Q: What does PET-MAD-S 1.6 (machine-learned potential) give for Zn₅S₃Se₂ (space group Cm) (under uniaxial strain of +1% in the [001] direction)?
A: The strain energy Es is 0.648 meV atom⁻¹ and the σ (uniaxial, tension positive) is 1.048 GPa.

Q: What does MACE-MPA-0 (machine-learned potential) give for GeSi₅N₈ (space group Pm) (under biaxial strain of +3% in the (001) plane, other dimensions fixed)?
A: The strain energy Es is 30.25 meV atom⁻¹ and the avg. in-plane stress (+ = tension) is 13.64 GPa.

Q: What does AM05 give for tetragonal HfO₂ (under uniaxial strain of +1.2% in the [001] direction)?
A: The strain energy Es is 1.438 meV atom⁻¹ and the σ (uniaxial, tension positive) is 3.409 GPa.

Q: What does PET-MAD-S 1.6 (machine-learned potential) give for Sc4InN5 (space group R-3m) (+3% biaxial strain in the (0001) plane)?
A: The strain energy Es is 28.14 meV atom⁻¹ and the avg. in-plane stress (+ = tension) is 12.33 GPa.

Task: estimate the MEAM (force field) result for CoFe₇ (space group P2/m) ((100) in-plane biaxial strain of -0.8%).
Answer: strain energy Es 1.879 meV atom⁻¹ and avg. in-plane stress (+ = tension) -3.274 GPa

Task: estimate the PBEsol result for Sn₃SiC₄ (space group P-43m) ((001) in-plane biaxial strain of +1.5%).
Answer: strain energy Es 4.852 meV atom⁻¹ and avg. in-plane stress (+ = tension) 3.629 GPa

Q: What does PET-OMat-S (machine-learned potential) give for Zn₂SSe (space group P3m1) (under biaxial strain of +2% in the (0001) plane, other dimensions fixed)?
A: The strain energy Es is 7.798 meV atom⁻¹ and the avg. in-plane stress (+ = tension) is 2.712 GPa.

Task: estimate the PBEsol result for Zn₂MgO₃ (space group P3m1) ((10-10) in-plane biaxial strain of -1.5%).
Answer: strain energy Es 3.132 meV atom⁻¹ and avg. in-plane stress (+ = tension) -2.618 GPa

Q: What does PBE give for hexagonal LiIO₃ ((0001) in-plane biaxial strain of +1%)?
A: The strain energy Es is 0.536 meV atom⁻¹ and the avg. in-plane stress (+ = tension) is 0.968 GPa.

Q: What does PBE give for a 2D sheet of ZrS₂ (+1% in-plane biaxial strain)?
A: The strain energy Es is 2.125 meV atom⁻¹ and the mean in-plane 2D stress (positive = tensile) is 0.862 N/m.

Task: estimate the GFN1-xTB (tight binding) result for Ti₆CN₅ (space group C2/m) ((001) in-plane biaxial strain of -1.5%).
Answer: strain energy Es 4.731 meV atom⁻¹ and avg. in-plane stress (+ = tension) -6.301 GPa

Task: estimate the PET-OMat-S (machine-learned potential) result for RbZrBr3 (space group P63/mmc) (+3% shear strain between [1-100] and [11-20]).
Answer: strain energy Es 0.509 meV atom⁻¹ and σ_shear 0.155 GPa